DFT results

We ran r2SCAN+rVV10//rev-vdW-DF2 on the reaction CH3NC(CH3)NCH2* → CH3NC(CH3)NCH* + H* on Rh(111) (remark: the same calculation in rev-vdW-DF2 missed its lab check; the slab's lower magnetic state isn't used) and found that its activation energy (E_a) relative to the adsorbed reactant state is 0.59 eV and its transition-state level on the energy profile, with the gas-phase reactant as zero is -2.85 eV.
We ran r2SCAN-D4//ωB97X-D3(BJ) on the loss of H⁻ from CH2FBr on gas-phase electron attachment to leave neutral CHFBr (remark: not checked against measurements) and found that its thermochemical threshold E_th(0 K) is 3.30 eV.
When a two-atom system of uncharged Na and Se in free space (lowest of the calculated electronic states) is calculated with scalar-relativistic r2SCAN, the highest occupied molecular orbital energy at a separation of 0.2 Å is -4.48 eV, the highest occupied molecular orbital energy at a separation of 0.25 Å is -3.65 eV, the highest occupied molecular orbital energy at a separation of 0.3 Å is -3.41 eV, the highest occupied molecular orbital energy at a separation of 0.35 Å is -3.23 eV, the highest occupied molecular orbital energy at a separation of 0.4 Å is -3.39 eV and the highest occupied molecular orbital energy at a separation of 0.45 Å is -3.99 eV.
When manganese at the silicon position (Mn_Si) in alpha-Si3N4 (Wyckoff 6c, CN = 4 (N), d_avg = 1.74 Å) is calculated with DFT-r2SCAN, the Mn–N nearest-neighbour bond length for charge +1 is 1.77 Å, the Mn displacement from the ideal lattice site, charge state +1 is 0.12 Å, the Mn–N nearest-neighbour bond length for charge 0 is 1.80 Å, the Mn displacement from the ideal lattice site, charge state 0 is 0.13 Å, the Mn–N nearest-neighbour bond length for charge -1 is 1.87 Å and the Mn displacement from the ideal lattice site, charge state -1 is 0.07 Å.
When interstitial H in amorphous In-Ga oxide (In:Ga = 2:1) (charge +1, as a hydroxyl whose O is bonded to In at 2.13 Å, In at 2.14 Å, with the next O 1.99 Å from H) is calculated with DFT-r2SCAN (remark: a learned potential made the glass; this method's wavenumbers just missed their lab check), the O-H stretching mode frequency (harmonic) is 3520 cm-1, the length of the O–H bond is 0.977 Å and the net charge on H by Bader partitioning is 0.61 e.
When the reaction CuCl* → Cu* + Cl* on Al-terminated θ-CuAl2(001) precovered with 15.7 Al per nm² (slab cell with a surface area of 1.46 nm²) is calculated with r2SCAN+rVV10//rev-vdW-DF2 (remark: this method puts whole depositions too far uphill; the surface itself rearranges; an adsorbed state may be short-lived; it may split as it lands), the energy change of the surface reaction, each species adsorbed on its own is -0.46 eV.
We ran LAK on r2SCAN geometries on an O atom (bonded to 3 In; 3.39 Å from the defect) at an O vacancy holding one H (charge -1; as H on metal; the missing O was bonded to 1 In, 1 Ga and 2 Zn; nearest metals Zn at 1.9 Å, Zn at 1.9 Å, In at 2.5 Å, Ga at 2.9 Å and In at 3.4 Å) in amorphous 1:1:2 indium-gallium-zinc oxide (remark: such values missed their lab check; a learned potential made the glass; it may ionize in a larger cell; metals trap two of the electrons, and in HSE06 such forms are almost never as stable as charge +1; includes a lasting rearrangement of the glass) and found that its nuclear quadrupole coupling constant C_Q of ¹⁷O is 3.51 MHz.
We ran r2SCAN+rVV10 on pyridine adsorbed on bare Cu2O(111) (coverage 0.81 per nm², intact) and found that its shortest N_ads–Cu_surf bond distance is 1.88 Å and its largest change in d(C–N) from the free to the adsorbed molecule is 0.014 Å.
When the aqueous equilibrium [SiF3(OH)2]⁻ + HF ⇌ [SiF4(OH)(H2O)]⁻ is calculated with ωB97M-V/SMD//B3LYP-D4 with 12 explicit outer waters (remark: not checked against measurements, and ωB97M-V/SMD's mean absolute error on binding constants is 1.8 log units), the log K_eq at 25 °C is 3.7 and the standard Gibbs energy of reaction (Δ_rG°) at 25 °C is -21.2 kJ/mol.
We ran ωB97M-V/C-PCM//B3LYP-D4 on the oxidation of the Ge–Sn bond in the GeSn cluster model GeH2(OH)-SnH3 by HO2⁻ in water (concerted oxidation with 3 additional explicit waters, etchant concentration 1 mol L⁻¹) (remark: this method missed its lab check; the change with temperature is unreliable) and found that its per-bond log10 TST rate (rate in s⁻¹) for 1 M etchant at T = 80 °C is 4.4.
When a (001) superlattice of anatase TiO2 and GeO2 (1 and 1 cation planes in turn, stress-free, space group I-4m2, the ideal anatase cell's axes a ≤ b) is calculated with r2SCAN+rVV10 (remark: not checked against measurements), the a-axis length is 3.699 Å, the b-axis lattice constant is 3.699 Å, the c is 9.587 Å and the V/f.u. is 32.79 Å^3.
We ran r2SCAN on r2SCAN+rVV10 geometries on a surface Al atom (bonded to 6 Ni and 2 Al, and to N of the adsorbate; 0.4 Å above the adsorbate-free surface's top heavy atom; one of 2 alike) beside intact adsorbed Hf(NMe2)4 on bare NiAl(110) (coverage 1.08 per nm²) and found that its net Bader charge of the aluminum atom in the ground state is 1.81 e and its Bader charge on Al in the core-hole state, including the charge of the hole is 0.49 e.
When SiH2F2 adsorbed on W(110) is calculated with RPBE//rev-vdW-DF2 (remark: the same calculation in rev-vdW-DF2 missed its lab check on binding energies), the harmonic Gibbs free energy of adsorption at 10 Pa and 200 °C is -0.47 eV, the harmonic Gibbs free energy of adsorption at 10 Pa and 300 °C is -0.22 eV and the harmonic Gibbs free energy of adsorption at 10 Pa and 400 °C is 0.03 eV.
When an O atom (bonded to C, and to Si of the surface) of intact adsorbed acetic acid on CoSi2(111) without adsorbates, its outer trilayer consisting of one Co plane between two Si planes (coverage = 0.91/nm2) is calculated with PBEsol ΔSCF on r2SCAN+rVV10 geometries (remark: its lab check passed, but had no case like this; at best metastable, as a reacted form is lower), the O 1s BE (vs. E_F, one-point calibration to experiment) is 533.11 eV.
When an H atom (of a hydroxyl; nearest O at 1.005 and 1.72 Å; its O has In at 2.09 Å (which has 5 O), Zn at 2.21 Å (5 O), In at 2.24 Å (6 O)) at interstitial H (charge +1; as a hydroxyl; nearest metals In at 2.5 Å, In at 2.7 Å, In at 2.7 Å, Zn at 2.8 Å and Zn at 2.9 Å) in amorphous In-Zn oxide (In:Zn = 1:1) is calculated with DFT-r2SCAN (remark: such values missed their lab check, which had only other elements; a learned potential made the glass; includes a lasting rearrangement of the glass), the ²H quadrupole coupling constant C_Q is 0.185 MHz and the EFG tensor asymmetry is 0.12.
We ran DFT (LDA) on polar orthorhombic (Pca21) ZrO2 with Pb on 6.25% of the cation sites and compensating vacancies on 3.12% of the O sites (zero stress, single Zr30Pb2O62 SQS, single domain, axis 1 ∥ long axis, axis 3 ∥ P (fluorite reference)) (remark: not checked against measurements) and found that its elastic tensor component C44 is 81 GPa, its elastic tensor component C55 is 82 GPa and its elastic tensor component C66 is 106 GPa.
We ran DFT-HSE06 on P substituting for the C atom at a dangling-bond site (three Si back bonds) near the interface between SiO2 and the polar faces of 4H-SiC (1.0 Å from the SiO2/4H-SiC(000-1) C-face interface (interface 2), on the 4H-SiC side) (remark: one site in one model) and found that its net spin magnetic moment in charge state 0 is 0.00 Bohr magnetons, its nearest-neighbour distance of the P atom (P–Si), q = 0 is 2.174 Å and its IAO charge on the phosphorus atom (q = 0) is -0.31 e.
When gaseous Ag(NH3) (name: amminesilver) is calculated with PBE0-D3(BJ)//ωB97X-D3(BJ) (remark: not checked against measurements), the vertical IE is 6.07 eV, the adiabatic ionization energy is 5.91 eV, the VEA is 0.51 eV, the AEA to a weakly bound anionic complex of fragments is 1.12 eV and the E(neutral) − E(anion) at the optimised anion geometry (weakly bound fragments) is 1.34 eV.
When polar orthorhombic (Pca21) ZrO2 with Ga on 6.25% of the cation sites and compensating vacancies on 1.56% of the O sites (zero stress, single Zr30Ga2O63 SQS, single domain, axis 1 ∥ long axis, axis 3 ∥ P (fluorite reference)) is calculated with DFT-PBEsol (remark: not checked against measurements), the d33 is -1.6 pm/V, the d31 is -1.5 pm/V, the d32 is -4.3 pm/V, the d15 is -3.7 pm/V, the d24 is 16.0 pm/V and the thin-film piezoelectric coefficient d33,f along c, substrate-clamped is -3.49 pm/V.
We ran harmonic transition-state theory on RPBE//rev-vdW-DF2 on the reaction Ta(CH3)3Cl2* + AlH3* → Ta(CH3)3Cl* + AlH3Cl* on Al-terminated Al3Ta(110) (remark: an adsorbed state has a lower form, perhaps behind a barrier; a lower path, on which other bonds change too, may exist) and found that its log₁₀(k_1/s⁻¹), forward step, per site with θ = 1 for each adsorbed reactant, T = 200 °C is -3.3, its log₁₀(k_1/s⁻¹), forward step, per site with θ = 1 for each adsorbed reactant, T = 300 °C is -0.7 and its log₁₀(k_1/s⁻¹), forward step, per site with θ = 1 for each adsorbed reactant, T = 400 °C is 1.2.
When a two-atom system of uncharged Ti and V in free space (pair energy minus the sum of the isolated-atom energies, lowest state found) is calculated with scalar-relativistic CCSD(T) (remark: not checked against measurements; less sure, as one determinant describes the pair poorly), the V(r = 1.5 Å) is 1.198 eV, the V(r = 1.6 Å) is -0.247 eV and the V(r = 1.8 Å) is -1.391 eV.
We ran HSE06-D3(BJ) on r2SCAN+rVV10 geometries on an AbbA AcB-stacked antiparallel heterobilayer of CdBr2 on InSe (sites labeled bottom to top, uppercase for anions and lowercase for cations, strained to the same lattice parameter) (remark: not checked against measurements) and found that its potential step (top vacuum minus bottom vacuum) is 22.9 mV.
When Si on Sn's site in rutile SnO2 (P42/mnm) (neutral, 1e20 defects/cm³, averaged over directions) is calculated with HSE06 (partly with r2SCAN force constants) + T-matrix and Boltzmann transport (remark: the same calculation in r2SCAN missed its lab check), the k_L (T = 300 K, boundary scattering length 20 nm) is 10.6 W/mK, the k_L (T = 300 K, boundary scattering length 100 nm) is 19.4 W/mK and the k_L (T = 300 K, boundary scattering length 1000 nm) is 30.5 W/mK.
When a two-atom system of uncharged Mg and Lu in free space (pair energy minus the sum of the isolated-atom energies, lowest state found) is calculated with scalar-relativistic MP2 (remark: not checked against measurements), the V(r = 1.2 Å) is 48.70 eV, the V(r = 1.3 Å) is 33.27 eV, the V(r = 1.4 Å) is 23.12 eV, the V(r = 1.5 Å) is 16.42 eV, the V(r = 1.6 Å) is 11.94 eV and the V(r = 1.8 Å) is 6.672 eV.